Computed values

[r2SCAN-L] ScHfNi in P4/nmm, #129, in the YHfNi lattice: density of states within about 0.2 eV of the Fermi energy = 1.048 states/eV per atom
[r²SCAN] BaZnO2 in P3121, #152, [0001] axis strained uniaxially by -2.4%: static relative permittivity = 13.2